First-principles data

| Formula | Symmetry | System | Theory | Remark | Result |
|---|---|---|---|---|---|
| wurtzite AlN | P63mc | Zr on Al's site next to interstitial N, charge -1, spin 1/2, about C1 symmetry, nucleus: N with 2 Al at 1.78 to 1.89 Å and 1 Zr at 2.04 Å, part of the defect and with the most spin | DD-PBE0 on HSE06 geometries | this charge is never the stable one | ¹⁴N Fermi contact hyperfine constant 26.3 MHz; nitrogen-14 anisotropic hyperfine parameter (A∥ − a)/2 21.1 MHz; e²Qq/h (¹⁴N) 3.33 MHz; spin density integrated over the atom's Voronoi cell 0.419 electrons |
| hexagonal boron nitride | - | Si substituting for B paired with Si substituting for B, at the measured lattice, charge +1, spin 1/2, about C1 symmetry, nucleus: N with 2 B at 1.43 Å and 1 Si at 1.69 Å, 1.69 Å from the atom with the most spin | HSE | - | ¹⁴N Fermi contact hyperfine constant 20.0 MHz; nitrogen-14 anisotropic hyperfine parameter (A∥ − a)/2 3.17 MHz; e²Qq/h (¹⁴N) -1.16 MHz; quadrupole asymmetry parameter 0.04; spin density integrated over the atom's Voronoi cell 0.057 electrons; spin-up minus spin-down s occupation in the atom's PAW sphere 0.007 electrons |
| wurtzite GaN | P63mc | Cd on Ga's site next to In on Ga's site, charge 0, spin 1/2, about Cs symmetry, nucleus: N with 2 Ga at 1.89 Å, 1 In at 2.11 Å and 1 Cd at 2.14 Å, 3.39 Å from the atom with the most spin | DD-PBE0 on HSE06 geometries | - | ¹⁴N Fermi contact hyperfine constant 6.45 MHz; nitrogen-14 anisotropic hyperfine parameter (A∥ − a)/2 7.79 MHz; e²Qq/h (¹⁴N) 0.90 MHz; spin density integrated over the atom's Voronoi cell 0.153 electrons |